Calculated properties

DFT (r2SCAN) run on yttrium scandium gallium oxide YSc2GaO (space group Cmcm) finished: average distance from Sc to its 2 nearest neighbors = 2.298 Å